Simulation summary

crystal, space group, theory, width of the hyperbolic range of photon energy [eV], chroma C*, lightness L*, redness a*, yellowness b*, least plasma energy over polarisations [eV]
ThCr2Si2-type Ni2BaAs2, -, r2SCAN+rVV10, 0.00, 8, 66, 3, 7, 2.84
Sc4Zn3Ga, Im-3m, DFT (r2SCAN), 0.00, 4, 77, 2, 3, 4.20
Zr5Os, C2/m, DFT (r2SCAN), 0.00, 0.0, 78.2, 0.00, 0.0, 3.23
Ti2Se, "Pnnm, No. 58", r2SCAN+rVV10, 0.00, 3, 78, 0.00, 3, 1.77
V4Co2N, Fd-3m, DFT (r2SCAN), 0.00, 2, 80.7, -1, -2, 2.11
Rh3P2, "P-4m2, No. 115", r2SCAN+rVV10, 0.00, 3, 76, 0.00, -3, 3.50
Ir5NiMg2B2, "P4/mbm, No. 127", DFT (r2SCAN), 0.00, 4, 78.8, -1, 4, 2.05
Sc2Pd5Ag, Pbam, DFT (r2SCAN), 0.00, 6, 82, -2, -6, 4.08
SnAlPd4Mn2, "R-3m, No. 166", DFT (r2SCAN), 0.00, 13, 73, 8, 11, 5.51
Ir3Ni2Sr, "P6/mmm, No. 191", DFT (r2SCAN), 0.00, 4, 85, 0.00, -3, 4.19
Ga9Rh3Sm2, "Cmcm, No. 63", DFT (r2SCAN), 0.00, 3, 79, -3, 0.6, 2.65
Tc2ZrPa, "P2_1/m, No. 11", DFT (r2SCAN), 0.00, 1, 82.7, 0.00, 1, 2.29
ScPa, "P-6m2, No. 187", r2SCAN+rVV10, 0.00, 6, 85, 5, 3, 4.37
CoNiSi4, P4/mmm, DFT (r2SCAN), 0.00, 9, 65.5, -2, -8, 5.54
ScTbTe, "P4/nmm, No. 129", r2SCAN+rVV10, 0.00, 9, 75, -2, 9, 1.63
Cu3SiTe4, I-42m, r2SCAN+rVV10, 0.00, 8, 58, 3, -7, 3.15